DFT results

HISS run on In-site Cu with added H close to the a-HfO₂/a-In₂O₃ interface, z = 3.2 Å into amorphous In₂O₃, with z = 0 at interface 1 (remark: one site in one model; a metastable level in HSE06; includes a wider rearrangement of the stack; its depth differs with its charge; not checked against measurements) finished: transition level above valence band of amorphous In2O3 (+2/+1) = 1.88 eV